First-principles data

formula	space group	functional	specific heat at constant volume at 298 K [kJ/(kg K)]
triclinic LaCuW2O8 (lanthanum copper tungsten oxide)	P-1, #2	r²SCAN	0.327